Simulation summary

## [Al(C5H7O2)(OH)(H2O)3]+ in aqueous media, octahedral, singlet, ligand bound by 2 carbonyl O; ligand, in any protonation state: acetylacetonate
B3LYP-D4/C-PCM with 12 explicit outer waters results
mean bond length from Al to the ligand's carbonyl O: 1.893 Å
mean Al–OH bond distance: 1.831 Å
average aluminum–water bond length: 1.950 Å
number of solute–H···OH₂ hydrogen bonds to the outer waters: 6
number of solute–outer water hydrogen bonds with the solute as acceptor: 4